Calculated properties

Crystal	Symmetry	Case	Method	Remark	Electron affinity [eV]
AsS2	C2, no. 5	two-dimensional (2D) nanosheet, 1 layer thick	r2SCAN+D3(BJ)	-	3.39
AlBNP	P3m1	(11-20) surface, 7.9 Å film	LDA	-	3.62
Ge3Si6C	R3m	(11-20) surface, 3.7 Å film	HSE06	-	4.40
(100) PbClI surface	P4/nmm, no. 129	film thickness 14.2 Å	mBEEF	-	3.85
ZrSeTe	P6_3mc, no. 186	two-dimensional (2D) nanosheet, 1 layer thick	HSE06+D3(BJ)	doubtful	4.74
CdI2	-	Ag at the Cd position in a sheet, on 1 of 16 sublattice sites	HSE06	-	6.32
(010) ordered In0.6Al0.4As0.8Sb0.2 surface	Imm2, no. 44	film thickness 6.4 Å	HSE06	-	4.60
(11-20) AlGeP surface	P3m1, no. 156	film thickness 7.8 Å	TM	-	4.54
LiSrBi	Pnma	(100) surface, 12.1 Å film	WC	-	3.09
(001) orthorhombic SrSnO3 surface	Pnma, no. 62	film thickness 11.4 Å	HSE06	-	4.03
InAlSe2	C2/c	(010) surface, 12.1 Å film	HSE06	-	5.03
(100) KCdAs surface	P4/nmm, no. 129	film thickness 4.5 Å	PBEsol	-	2.13
(010) ordered Mg0.4Zn0.6S0.2Se0.8 surface	Cm, no. 8	film thickness 8.1 Å	HSEsol	-	3.39
(001) FeSeS surface	P2_13, no. 198	film thickness 8.3 Å	r2SCAN	-	4.29
Sn4PtS9Se	Cm	sheet, 1 layer	r2SCAN+D3(BJ)	doubtful	4.91
(010) ScSbTe3 surface	Pnma, no. 62	film thickness 8.4 Å	PBEsol	-	4.31
GeO	-	S at the O position in a sheet, on 1 of 16 sublattice sites	r2SCAN+rVV10	-	2.95
ScNbO4	C2/c	(010) surface, 15.7 Å film	r2SCAN+D3(BJ)-ATM	doubtful: the cells may differ in a second way, such as a distortion that only some of them made, so their differences needn't come from the stated change	3.44
Y2NiF8	C2/m	(110) surface, 16.5 Å film	SOGGA	-	4.16
Bi2Se2Te	R3m	sheet, 1 layer	r2SCAN+D3(BJ)	doubtful	4.40
(001) BiGaO3 surface	P2_1/c, no. 14	film thickness 11.3 Å	PBEsol	-	2.84
CuCdGaS3	Cm	(010) surface, 7.7 Å film	LDA	-	4.24
(101) V2MoO6 surface	P4_2/mnm, no. 136	film thickness 8.1 Å	vdW-DF-cx	-	5.60
(010) BiIn3Se6 surface	P2_1/m, no. 11	film thickness 6.2 Å	r2SCAN+rVV10	-	4.75
(010) KNO2 surface	P2_1/c, no. 14	film thickness 9.5 Å	r2SCAN	-	2.65
(11-20) CsFeGaF6 surface	P312, no. 149	film thickness 8.1 Å	r2SCAN	-	3.32
MoTlOCl4	-	two-dimensional (2D) nanosheet	LDA	-	5.78
IrBiSe	P213	(001) surface, 6.3 Å film	r2SCAN+D3(BJ)-ATM	-	4.30
Y2PdGe	Amm2	(010) surface, 3.9 Å film	PBEsol	-	2.17
Sn3Ge2Si	I-4m2	(100) surface, 6.5 Å film, hydrogen-capped	r2SCAN	-	3.40
(11-20) BaFeTeO6 surface	P312, no. 149	film thickness 10.2 Å	r2SCAN+rVV10	-	5.68
(010) AgZnGaS3 surface	Cm, no. 8	film thickness 7.6 Å	r2SCAN	-	3.77